DFT results

1. tetragonal HgNa2I4 (I-42m): r2SCAN+rVV10 lowest optical vibration at Γ 26 cm⁻¹, highest vibration at Γ, with the longitudinal shift 185 cm⁻¹
2. Y9Sc2Ga3S21 (R3), temperature: 300: r2SCAN meta-GGA lattice thermal conductivity along c at 300 K by the Boltzmann equation in r2SCAN 1.87 W/(m K)